DFT results

Q: What does evGW0@PBEsol give for Li2SiS3 (space group Cmc21) (at 6 GPa)?
A: The calculated minimum vertical band gap is 5.118 eV.

Task: estimate the MACE-MPA-0 (machine-learned potential) result for tetragonal BaMgGa₃ (space group #119).
Answer: enthalpy of formation -0.40 eV per atom

Task: estimate the r²SCAN result for tetragonal ZnPbBi₂ (space group #122) (on the lattice of ZnSnBi2).
Answer: average nearest-neighbor distance 2.759 Å and average distance from the Pb site to its 4 nearest neighbors 2.978 Å

Q: What does r²SCAN+rVV10 give for rhombohedral tungsten telluride (space group #160) (+1.5% biaxial strain in the (0001) plane)?
A: The mean atomic volume is 26.6 A^3/atom.

Q: What does rVV10 give for triclinic AsTeS₂ (space group #1) (remark: doubtful)?
A: The mh* (harmonic average over directions) is 0.363 m0.

Q: What does LDA give for monoclinic Ga₂Se₅ (space group #12)?
A: The calculated electronic band gap is 0.90 eV.

Q: What does vdW-DF-cx give for rhombohedral RbYSTe (space group #160) (remark: without LO-TO splitting)?
A: The highest optical phonon frequency at Γ is 237 cm-1.

Task: estimate the SOGGA11-X result for rhombohedral SrCaS₂ (space group #166).
Answer: calculated minimum vertical band gap 6.034 eV